Compound & Method & Remark & Formation energy of the Ta vacancy [eV] & Formation energy of the Ta self-interstitial [eV] \\
\hline
Ta self-diffusion in bulk bcc Ta & PBEsol & the same calculation in r2SCAN missed its lab check & 3.09 & 5.14 \\